| formula | symmetry | system | theory | remark | result |
|---|---|---|---|---|---|
| La2InGe (010) surface | Amm2, No. 38 | 4.6 Å film | r²SCAN+D3(BJ)-ATM | - | surface energy 1.15 J/m² |
| Au3Ag2Sn3 | P63/mcm, No. 193 | - | PBEsol | - | energy of formation -0.11 eV per atom |
| Sn3GeSi12 | Cm | neutral Sn-on-Si antisite (site 5 of 12), 32-atom cell, from the pure elements | PBEsol | doubtful: it relaxed to a cell whose proportions differ from the given one's by over 8% | defect formation energy 0.64 eV |
| ZrTi6Si4 | R-3m | - | PET-OMAD-S (machine-learned potential) | - | bulk modulus 132 GPa |